Computed values

SnHgS₂(101̄0) surface [P3̄m1], thickness t = 12.6 Å
functional: r2SCAN+D3(BJ)-ATM
IP: 5.49 eV

LuSeO₃Cl(010) surface [Pnma], thickness t = 3.4 Å
functional: r²SCAN
IP: 7.42 eV

ordered Sc₀.₂₅In₀.₂₅Al₀.₅N(112̄0) surface [P3m1], thickness t = 6.6 Å
functional: r²SCAN
IP: 4.99 eV

SrYCuSe₃(001) surface [P2₁/m], thickness t = 8.7 Å
functional: r²SCAN
IP: 4.68 eV

HfO2 [P42/nmc], (100) surface, 7.1 Å film
functional: PBE0@PBE
remark: doubtful: the cells may differ in a second way, such as a distortion that only some of them made, so their differences needn't come from the stated change
IP: 7.42 eV

ordered Ba₀.₅Sr₀.₅Te(110) surface [P4/mmm], thickness t = 13.6 Å
functional: PBEsol
IP: 4.35 eV

ThRhSb(110) surface [F4̄3m], thickness t = 9.4 Å
functional: HSEsol
IP: 3.85 eV

Sr₂PtH₆(110) surface [Cmce], thickness t = 10.3 Å
functional: HSE06
IP: 4.45 eV

ThSe₂Cl₂ [C2/m], ultrathin sheet, 2-layer slab
functional: r2SCAN+D3(BJ)
IP: 6.08 eV

Tl₂ReCl₂Br₄(110) surface [C2/m], thickness t = 23.0 Å
functional: r²SCAN
remark: not the ground state
IP: 6.10 eV

Ga2BN3 [Imm2], (100) surface, 7.4 Å film
functional: PBEsol
IP: 5.42 eV

Mg2Pb2Se3Te [P1], (010) surface, 8.3 Å film
functional: PBEsol
IP: 4.89 eV

tetragonal CsAgCl₂(100) surface, thickness t = 9.9 Å
functional: WC
IP: 5.38 eV

Li2TlAsI6 [R-3], (10-10) surface, 8.3 Å film
functional: MS0
IP: 6.28 eV

Hf₂SnS₆ [P3̄1m], ultrathin sheet, 2-layer slab
functional: HSE12s
IP: 7.35 eV

ZrMoO₄(110) surface [I4₁/amd], thickness t = 5.3 Å
functional: TM
IP: 3.96 eV

Mg₂BN₂Br(001) surface [C2/c], thickness t = 12.2 Å
functional: LAK
IP: 6.09 eV

zinc oxide(112̄0) surface [R3m], thickness t = 8.1 Å
functional: PBEsol
IP: 6.05 eV
measured: ZnO (P63mc): ionisation energy = 7.82 eV (photothreshold)

Pb2HgO2Cl2 [C2/m], (110) surface, 11.0 Å film
functional: SCAN+rVV10
IP: 6.45 eV

CaOBr [C2/m], ultrathin sheet, 3-layer slab
functional: rVV10
IP: 7.46 eV

ordered Mg₀.₄Cd₀.₆S₀.₈Te₀.₂(112̄0) surface [R3m], thickness t = 8.3 Å
functional: optB88-vdW
IP: 5.71 eV

Mg3SSe2 [Cc], (010) surface, 6.2 Å film
functional: r²SCAN
IP: 6.13 eV

AgCdInS3 [Cm], (010) surface, 6.1 Å film
functional: HISS
IP: 6.62 eV

ferruccite (sodium fluoroborate), (100) slab, thickness t = 10.2 Å
functional: LDA
IP: 9.74 eV